First-principles data

## Li4Ag2ZnGe in R3m, No. 160, +1.5% uniaxial strain along [0001], other dimensions held
GGA-PBE results
density of states within about 0.2 eV of the Fermi level: 0.264 states/eV per atom

## VWCN in R3m, No. 160, +2% uniaxial strain along [0001]
LAK results
density of states within about 0.2 eV of the Fermi level: 0.401 states/eV per atom
mean Fermi velocity: 4.831 10⁵ m/s

## Lu2IrCoC2 in Pmmm, No. 47
r²SCAN results
density of states within about 0.2 eV of the Fermi level: 0.468 states/eV per atom

## PbCdTe2 in R-3m, No. 166
GGA-PBEsol results
remark: doubtful
density of states within about 0.2 eV of the Fermi level: 0.106 states/eV per atom